DFT results

r2SCAN run on Co3Ge [Cmcm] finished: Fermi-level DOS projected onto Co 3d orbitals (per eV per Co atom) = 0.61, Fermi-level DOS projected onto Ge 4s orbitals (per eV per Ge atom) = 0.042, Fermi-level DOS projected onto Ge 4p orbitals (per eV per Ge atom) = 0.19